DFT results

compound	space group	method	remark	result
Heusler Ru2TiSn	Fm-3m	GW (G₀W₀@HSE06)	-	calculated min. direct gap 0.58 eV; quasiparticle weight at the valence band maximum 0.76; Z factor at the conduction band edge 0.73; calculated Eg^SOC 0.42 eV; calculated minimum direct band gap with spin-orbit coupling 0.57 eV
KB3SeO7	P21/c	HSE06	-	calculated min. direct gap 6.03 eV; calculated Eg^SOC 6.02 eV
monoclinic KCdZnCl₅	C2/c, No. 15	HSE06	-	calculated min. direct gap 4.96 eV; calculated Eg^SOC 4.91 eV
monoclinic barium gadolinium fluoride (BaGdF₅)	C2/c, No. 15	HSE06	-	calculated min. direct gap 9.28 eV
PdSe2S4Cl2	P-1	HSE06	-	calculated min. direct gap 2.30 eV; calculated Eg^SOC 2.30 eV
rhombohedral CdGaSbTe	R3m, No. 160	HSE06	-	calculated min. direct gap 0.69 eV; calculated Eg^SOC 0.41 eV; calculated minimum direct band gap with spin-orbit coupling 0.41 eV
cubic potassium hexahydridoplatinate (K₂PtH₆)	Fm3̄m, No. 225	GW (G₀W₀@r2SCAN)	-	calculated min. direct gap 6.84 eV; quasiparticle weight at the valence band maximum 0.81; Z factor at the conduction band edge 0.85; calculated Eg^SOC 6.51 eV; calculated minimum direct band gap with spin-orbit coupling 6.68 eV
triclinic K₂CdSb(SH)S₃	P1̄, No. 2	HSE06	-	calculated min. direct gap 3.63 eV; calculated Eg^SOC 3.58 eV; calculated minimum direct band gap with spin-orbit coupling 3.60 eV
monoclinic Ho(NO₃)₃	P2₁/c, No. 14	HSE06	4f levels left out	calculated min. direct gap 5.35 eV
cubic Fr₃Sb	Fm3̄m, No. 225	HSE06	-	calculated min. direct gap 1.11 eV; calculated Eg^SOC 0.59 eV; calculated minimum direct band gap with spin-orbit coupling 0.88 eV
C24H24N2O8	P-1	r2SCAN+rVV10	-	calculated min. direct gap 2.63 eV
cubic Fr₂LiCmI₆	Fm3̄m, No. 225	HSE06	-	calculated min. direct gap 4.05 eV; calculated Eg^SOC 3.69 eV